Calculations on Cr4ZnC2P(11-20) surface [P-6m2, No. 187] (5.7 Å thick film) with GGA-PBEsol yield a magnetic moment per atom of 0.35 Bohr magnetons per atom.

Calculations on ordered In0.4Al0.6P [C2, No. 5] with HSE yield a theoretical width of the largest electronic gap close to EF of 2.374 eV and a theoretical energy gap between occupied and unoccupied states of 2.374 eV.

Calculations on a neutral Ga monovacancy (VGa) (site 1 of 2) in ScInGaN3 [P3m1, No. 156] (36-site supercell) with r²SCAN yield an average outward breathing displacement of the defect's nearest neighbours of 0.383 Å and a largest displacement of a host atom of 0.446 Å.

Calculations on V5RuSi2 [P-4m2, No. 115] with MS1 yield a density of states N(E) averaged over approximately EF ± 0.4 eV of 0.558 states/eV per atom.

With GGA-PBEsol, we obtain for the (010) surface of Ga3Al2P4Sb [Imm2] (7.9 Å film) a CBM depth below vacuum of 4.30 eV.

With r²SCAN+rVV10, we obtain for a sheet of FeCuO [P4/nmm] (1 layer) (remark: not the ground state) a ΔHf of -0.60 eV atom⁻¹.

With HISS, we obtain for a neutral Mg monovacancy (VMg) in Ca2Mg3Ga [R-3m, No. 166] (24-site supercell) a density of states N(E) averaged over approximately EF ± 0.4 eV of 0.491 states/eV per atom.

With GGA-PBEsol, we obtain for Zn incorporated on the Au sublattice (ZnAu) (11-fold site) in Au2CuSn [R3m, No. 160] (12.5% Zn substitution) a density of states N(E) averaged over approximately EF ± 0.4 eV of 0.345 states/eV per atom.

Calculations on the (001) surface of Pt5Ni7 [C2/m] (5.5 Å film) with SevenNet-0 (machine-learned potential) yield a surface energy of 2.36 J m⁻².

With rVV10, we obtain for a nanosheet of Hf2VSe3Te3 [Cm, No. 8] (2 monolayers) an energy of cleavage of 0.42 J m⁻².

With SG4, we obtain for omega-titanium(10-11) surface (15.9 Å thick film) a density of states N(E) averaged over approximately EF ± 0.2 eV of 1.307 states/eV per atom.

With r²SCAN, we obtain for Sc2Cu2Bi(101) surface [P4/mbm, No. 127] (5.0 Å thick film) a work function of 3.33 eV.

Calculations on a nanosheet of Cu2SnBr6 [R-3, No. 148] (3 monolayers) with rVV10 yield a work function of 6.04 eV.

Calculations on Sc4PtAu2Zn [R-3m] with r²SCAN+SOC yield a density of states N(E) averaged over approximately EF ± 0.2 eV of 0.587 states/eV per atom.

Calculations on the (11-20) surface of MnIr3 [P-6m2] (4.0 Å film) with r²SCAN (remark: doubtful: it includes the strain energy of another functional's geometry) yield a surface energy of 3.02 J m⁻².

With HSE, we obtain for In2Ga2STe5 [Cm, No. 8] a theoretical width of the largest electronic gap close to EF of 0.626 eV and a theoretical energy gap between occupied and unoccupied states of 0.626 eV.

With r²SCAN, we obtain for Ge incorporated on the Al sublattice (GeAl) (next to 6 Al and 6 Ta) in TiTa5Al2C4 [P3m1, No. 156] (site fraction 1/8) a substitution energy E_sub of 0.60 eV.

Calculations on a neutral Cu-on-Au antisite (CuAu) (next to 8 Au and 2 Cu) in SrAu11Cu [P-1, No. 2] (26-site supercell, all Δμ = 0 relative to the elemental phases) with PET-OMAD-S (machine-learned potential) yield an E_form of -0.05 eV.

With GGA-PBEsol, we obtain for CaOF [C2/m, No. 12] a Voigt–Reuss–Hill shear modulus of 43.38 GPa, a VRH Young's modulus of 112.4 GPa and a Poisson's ratio (Voigt–Reuss–Hill average) of 0.295.

Calculations on Cl incorporated on the S sublattice (ClS) (site 5 of 5) in HgZn5S5Se [P3m1, No. 156] (site fraction 1/20) with rev-vdW-DF2 (remark: doubtful: it includes the strain energy of another functional's geometry) yield a substitution energy E_sub of 1.07 eV.

With r²SCAN, we obtain for Pb incorporated on the Sb sublattice (PbSb) in Y4SiSb2 [I-42d, No. 122] (site fraction 1/8) a substitution energy E_sub of 1.08 eV.

Calculations on HfNi6Zn [P-6m2, No. 187] with GGA-PBEsol yield a ΔHf of -0.27 eV atom⁻¹.

With HSE, we obtain for a neutral Zn monovacancy (VZn) in Mg3Y3Zn2Al [P31m, No. 157] (27-site supercell, all Δμ = 0 relative to the elemental phases) (remark: doubtful: it includes the strain energy of another functional's geometry) an E_form of 1.72 eV.

Calculations on Mg4GaSn5 [P4/mmm, No. 123] with r²SCAN+D3(BJ)-ATM yield a ΔHf of -0.03 eV atom⁻¹.

With HSE, we obtain for PdTl2Br2Cl4 [I4/mmm] a theoretical minimum direct band gap of 1.873 eV.

With vdW-DF3-opt2, we obtain for the (11-20) surface of CaZn2Bi2 [P-3m1] (9.1 Å film) an ionization potential of 4.03 eV.

Calculations on Re incorporated on the Hf sublattice (ReHf) in AlB2-type hafnium diboride (site fraction 1/8) with r²SCAN yield a density of states N(E) averaged over approximately EF ± 0.4 eV of 0.178 states/eV per atom.

With HSE06@PBE, we obtain for ordered CdS0.6Se0.4(010) surface [Cm, No. 8] (6.3 Å thick film) a CBM depth below vacuum of 3.91 eV.

With GGA-PBEsol, we obtain for CaSc2In3(110) surface [P4/mmm, No. 123] (10.1 Å thick film) (remark: doubtful) a density of states N(E) averaged over approximately EF ± 0.2 eV of 0.710 states/eV per atom.

With GGA-PBEsol, we obtain for AuIn4Sb(11-20) surface [R-3m, No. 166] (4.6 Å thick film) a surface energy of 0.52 J m⁻².

Calculations on Y2IrRh [P4/mmm, No. 123] with r²SCAN yield a density of states N(E) averaged over approximately EF ± 0.4 eV of 0.396 states/eV per atom.

With r²SCAN+rVV10, we obtain for TaSnPtS6 [Cm] a ΔHf of -0.72 eV atom⁻¹.